r2SCAN on HSE06 geometries run on monoclinic zirconium oxide (P21/c), N(O)–Al(Zr) complex, charge -1, spin 1/2, on the O site with 3 Zr at a mean 2.09 Å, about C1 symmetry, nucleus: Zr with 6 O at 2.05 to 2.31 Å and 1 N at 2.22 Å, 2.22 Å from the atom with the most spin (remark: this charge is never the stable one) finished: quadrupole coupling eQVzz/h of ⁹¹Zr = -24.2 MHz, net spin on the atom (in its Voronoi cell) = -0.009 electrons
DD-PBE0 on HSE06 geometries run on ordered Hf0.5Zr0.5O2 (Pc), Vac(O)–W(Hf) complex, polar orthorhombic phase, Hf and Zr in alternate (001) planes, charge -1, spin 1/2, on the O site with 1 Hf and 2 Zr at a mean 2.11 Å, about C1 symmetry, nucleus: Zr with 7 O at 2.03 to 2.32 Å, 3.44 Å from the atom with the most spin (remark: not checked against measurements; this charge is never the stable one; the ground state is unsure) finished: quadrupole coupling eQVzz/h of ⁹¹Zr = -25.8 MHz